Simulation summary

With GGA-PBEsol, we obtain for the (100) surface of CaMgIn [Pnma] (7.7 Å film) a vacuum work function of 3.06 eV.
With GGA-PBEsol, we obtain for the (100) surface of Pd5Ni7 [C2/m] (5.8 Å film) a vacuum work function of 5.04 eV.
Calculations on the (100) surface of ScCoFeGe2 [I-4m2] (5.8 Å film) with DFT-LDA yield a vacuum work function of 4.26 eV.
With HSE, we obtain for the C4Nb2TaW(11-20) surface [R3m] (4.7 Å film) a vacuum work function of 4.17 eV.
Calculations on the CuGaGe(110) surface [F-43m] (4.1 Å film) with HISS+SOC yield a vacuum work function of 4.58 eV.
With r2SCAN+SOC, we obtain for the (100) surface of TiRh2Si [I4/mmm] (7.8 Å film) a vacuum work function of 4.25 eV.
With r2SCAN+SOC, we obtain for the AlGa2Sr(001) surface [Pnma] (17.2 Å film) a vacuum work function of 3.53 eV.
Calculations on the Ni3Sn-type InNi3(0001) surface (6.2 Å film) with r²SCAN yield a vacuum work function of 4.66 eV.
Calculations on the AsNp(001) surface [Fm-3m] (5.7 Å film) with r²SCAN yield a vacuum work function of 3.49 eV.
Calculations on the (001) surface of Ta2V2C3 [C2/m] (10.0 Å film) with r2SCAN+SOC yield a vacuum work function of 3.79 eV.
Calculations on the Cu5Pd6Ta(010) surface [Cmmm] (17.6 Å film) with GGA-PBEsol yield a vacuum work function of 4.73 eV.
Calculations on a (11-20) film of Zr3O (about 11 Å thick, with Hf for the outermost Zr) with MVS yield a vacuum work function of 3.55 eV.
With HSE06+D3(BJ), we obtain for a sheet of ScSbSe2Te [Cm] (3 layers) (remark: doubtful) a vacuum work function of 4.33 eV.
With HSEsol, we obtain for a (100) film of Zr2Ge (about 8 Å thick, with Si for the outermost Ge) a vacuum work function of 3.51 eV.
Calculations on a (110) surface slab of Cu2HfIn (about 9 Å thick, with Au for the outermost Cu) with r²SCAN yield a vacuum work function of 4.81 eV.
Calculations on the BiTeU(100) surface [P4/nmm] (4.3 Å film) with PBEsol+D4 yield a vacuum work function of 4.29 eV.